First-principles data

Compound; Case; Functional; Remark; Result
a free-standing (110) film of 8 cation layers cut from monoclinic (P21/c) Hf0.5Zr0.5O2; Hf and Zr in alternate planes, 2×1 cell, bare; r2SCAN+rVV10; not checked against measurements; "surface energy per unit area (mean of both faces) 1.80 J/m²; ΔE vs. bulk monoclinic (P21/c) 538.0 meV per cation; energy of the parent bulk crystal relative to the bulk monoclinic (P21/c) phase 0.4 meV per cation; magnitude of the vacuum-level step across the film 0.05 eV"
unsupported (001) nanosheet comprising 4 cationic layers of m-HfO₂ (P21/c); 2 H₂O(ads) per side per cell, cell area 26 Å²; r2SCAN+rVV10; this method missed its lab check; "surface energy per unit area (mean of both faces, relative to the crystal and free H2O at 0 K) -0.04 J/m²; binding energy per adsorbed H₂O relative to the pristine film (negative for favorable binding) -1.677 eV"
a free-standing (111) film of 8 cation layers cut from monoclinic (P21/c) ZrO2; in-plane lattice relaxed, with areas as cut, bare; one-shot HSE06 on r2SCAN+rVV10 orbitals and geometries; not checked against measurements; "surface energy per unit area (mean of both faces) 1.19 J/m²; ΔE vs. bulk monoclinic (P21/c) 229.8 meV per cation"
free-standing slab model of the anatase (I41/amd) TiO₂ (100) surface containing 8 cation layers; 2×1 cell, with 2 × (O replaced by 2 F) on each face per 72 Å² cell; r2SCAN on r2SCAN+rVV10 geometries; not checked against measurements; "surface energy per unit area (mean of both faces, relative to the crystal and free HF and H2O at 0 K) 0.03 J/m²; energy of the exchange reaction between the bare film and HF, evolving H₂O, per O replaced by 2 F (negative if exothermic) -1.696 eV; magnitude of the vacuum-level step across the film 0.00 eV"